Computed values

compound & space group & case & method & remark & ω_max(Γ) [cm⁻¹] \\
\hline
C12O12Ru4S4 & I-43m, cubic & under 3 GPa pressure & r2SCAN+rVV10 & without LO-TO splitting & 2164 \\
Nb4ZrB6 & Cmmm & - & PET-OMat-S (machine-learned potential) & without LO-TO splitting & 670 \\
Nb2W4Mo3 & P-3m1, trigonal & - & SevenNet-0 (machine-learned potential) & without LO-TO splitting & 196 \\
MnMoP2 & P63/mmc & - & PBEsol & without LO-TO splitting & 417 \\
GaAlBSb3 & Cm & - & PET-OMAD-S (machine-learned potential) & without LO-TO splitting & 530 \\
Hf4InAl & Cmmm, orthorhombic & - & PET-MAD-S 1.6 (machine-learned potential) & without LO-TO splitting & 259 \\
CoNiGeSi3 & R3m, rhombohedral & - & MACE-MPA-0 (machine-learned potential) & without LO-TO splitting & 354 \\
Ni7Cu2 & P-62m, hexagonal & - & r2SCAN & doubtful; without LO-TO splitting & 290 \\
C24H15F6O8BiS8 & P-1, triclinic & - & SevenNet-l3i5+D3(BJ) (machine-learned potential) & without LO-TO splitting & 3170 \\
Pt2AuAl & P4/mmm, tetragonal & - & EAM (force field) & doubtful: it relaxed to a cell whose proportions differ from the given one's by over 8%; without LO-TO splitting & 281 \\
hcp Pd & P63/mmc & - & BLYP & without LO-TO splitting & 180 \\
NiCu15 & P-6m2, hexagonal & - & PBEsol & without LO-TO splitting & 264 \\
KCu4Bi3 & P4/mmm, tetragonal & - & PET-OMat-S (machine-learned potential) & without LO-TO splitting & 161 \\
NiPd2Co & I4/mmm, tetragonal & - & LDA & without LO-TO splitting & 256 \\
LiVTe2 & P63/mmc, hexagonal & - & r2SCAN & without LO-TO splitting & 339 \\
Zr3TiC2Pb2 & P3m1, trigonal & - & PBEsol & without LO-TO splitting & 588 \\